Ba$_2$Hf$_2$N$_3$F$_3$ (P-4m2) was studied in r²SCAN, where its calculated band gap equals 2.58 eV.
Within LDA, Li$_2$NbBiO$_6$ (R3) (+2% uniaxial strain along [0001], other dimensions held) is found to have a calculated band gap of 1.58 eV.
Experimentally, MgCu2 (Fd-3m) at ambient pressure has a band gap of 0 eV (metallic, no gap). Within PBE+D3, C15 MgCu$_2$ (at 15 GPa) is found to have a calculated band gap of 0.00 eV.
LiCuO$_2$ (C2/m) was studied in GGA-PBE, where its calculated band gap equals 0.38 eV.
Within HSE06@PBE, ordered InTe$_{0.25}$Se$_{0.5}$S$_{0.25}$ (P3m1) is found to have a calculated band gap of 0.60 eV.
Within r2SCAN+rVV10, CdSnO$_2$ (P4mm) is found to have a calculated band gap of 0.58 eV.
Within GW (G0W0 from PBE), HfZrTi2O8 (P-4m2) (-2.4% biaxial strain in the (110) plane) is found to have a calculated band gap of 3.85 eV.
Within GGA-PBE, Li4RuIrO6 (C2) (+0.8% biaxial strain in the (010) plane) is found to have a calculated band gap of 0.00 eV.